DFT results

Compound & Case & Theory & Remark & Surface stress along the cell's 6.37 Å edge (positive if tensile) [N/m] & Surface stress perpendicular to the cell's 6.37 Å edge (positive if tensile) [N/m] & Magnitude of the shear surface stress along the cell's 6.37 Å edge [N/m] \\
\hline
substrate-free film of 6 cation layers cut parallel to (0001) from a wurtzite-type GaN crystal (P63mc) & 2×2 periodicity, ion pairs adsorbed at 3 per 35 Å², NH$_{2}$⁻ on the positive side and H⁺ on the negative side & r²SCAN+rVV10 & not checked against measurements & 0.05 & 0.82 & 0.67 \\